First-principles data

With r2SCAN, we obtain for orthorhombic NaMoO₆As in Pca2₁, orthorhombic a hole effective mass along b of 4.3 mₑ, a hole eff. mass (c direction) of 11 mₑ and a hole effective mass along the a axis of 29 mₑ.

Calculations on HfGeSe3 in Pnma with r2SCAN+rVV10 yield a hole effective mass along b of 0.69 mₑ, a hole effective mass along the a axis of 2.2 mₑ and a hole eff. mass (c direction) of 5.4 mₑ.

With r2SCAN+U, we obtain for orthorhombic NiCuRb₂O₄ in Fdd2, orthorhombic a hole effective mass along the a axis of 1.6 mₑ and a hole effective mass along b of 4.8 mₑ.

With r2SCAN, we obtain for rhombohedral caesium bromate in R3m, rhombohedral a mh (∥ ab) of 4.9 mₑ and a hole eff. mass (c direction) of 1.6 mₑ.

Calculations on trigonal ErHBrCl in P-3m1, trigonal with r2SCAN+rVV10 yield a mh (∥ ab) of 1.9 mₑ and a hole eff. mass (c direction) of 1.3 mₑ.

With r2SCAN, we obtain for Na3CrN3 in Cmc21 a hole eff. mass (c direction) of 2.0 mₑ, a hole effective mass along b of 2.0 mₑ and a hole effective mass along the a axis of 37 mₑ.

With r2SCAN, we obtain for trigonal ordered LiBa₀.₅Ca₀.₅P in P-3m1, trigonal a mh (∥ ab) of 0.70 mₑ and a hole eff. mass (c direction) of 0.17 mₑ.

With r2SCAN, we obtain for rhombohedral Mo₂BaRb₂O₈ in R-3m, rhombohedral a mh (∥ ab) of 5.0 mₑ and a hole eff. mass (c direction) of 37 mₑ.